First-principles data

crystal & space group & system & theory & work function [eV] \\
\hline
Sc4Pd2AuGa (10-10) & R-3m, rhombohedral & t_film = 5.4 Å & MS1 & 3.37 \\
Ba2AgCu (010) & P21/m, monoclinic & t_film = 6.9 Å & DFT (LDA) & 1.77 \\
Ag2SbF8 (100) & C2/m, monoclinic & t_film = 10.0 Å & r2SCAN+D3(BJ) & 7.08 \\
Ta2W3 & R-3m & (10-11) surface, 15.0 Å film & r2SCAN+SOC & 3.57 \\
Sr2Au3Ga6 (10-10) & P-62m, hexagonal & t_film = 20.3 Å & AM05 & 3.06 \\
Ti4In (010) & Immm, orthorhombic & t_film = 7.8 Å & DFT-r2SCAN & 3.74 \\
Pd2CuIn4 & R-3m & (10-11) surface, 3.6 Å film & DFT-PBEsol & 4.04 \\
Ag8As & I4/mmm & (100) surface, 13.0 Å film & DFT-HSE06 & 4.03 \\
Sc2TiB6 (10-10) & P6/mmm, hexagonal & t_film = 4.6 Å & r2SCAN+D3(BJ)-ATM & 4.01 \\
CaAg4Zn2 (100) & I4/mmm, tetragonal & t_film = 10.4 Å & HISS & 3.91 \\
Ti2Ge (100) & P4/nmm, tetragonal & t_film = 11.0 Å & DFT-HSE06 & 3.84 \\
Sc3NiGa3Ge2 (10-10) & P-62m, hexagonal & t_film = 22.9 Å & DFT-r2SCAN & 3.54 \\